First-principles data

When hexagonal MgNb2B6 (space group P6/mmm) is calculated with r²SCAN (remark: without LO-TO splitting), the highest zone-center phonon frequency is 871 cm-1. When tetragonal CuGeP2 (space group I-42d) is calculated with HSE06 (remark: without LO-TO splitting), the highest zone-center phonon frequency is 369 cm-1. We ran r²SCAN on CdTiTeO6 (space group P312) (on the lattice of MgTiTeO6) (remark: without LO-TO splitting) and found that its highest zone-center phonon frequency is 749 cm-1. We ran GGA-PBEsol on tetragonal dihafnium silicide (space group I4/mcm) (remark: without LO-TO splitting) and found that its highest zone-center phonon frequency is 354 cm-1. When trigonal ordered Rb0.5K2.5P (space group P3m1) ((0001) plane strained biaxially by -1.5%) is calculated with Hartree-Fock (remark: without LO-TO splitting), the highest zone-center phonon frequency is 180 cm-1. When rhombohedral Zr2AlC (space group R-3m) is calculated with r²SCAN (remark: without LO-TO splitting), the highest zone-center phonon frequency is 564 cm-1. When MoAs (space group P4/nmm) (on the lattice of MoSi) is calculated with r²SCAN (remark: without LO-TO splitting), the highest zone-center phonon frequency is 308 cm-1. When trigonal GaIn2BAs4 (space group P3m1) is calculated with PET-OMAD-S (machine-learned potential) (remark: without LO-TO splitting), the highest zone-center phonon frequency is 588 cm-1.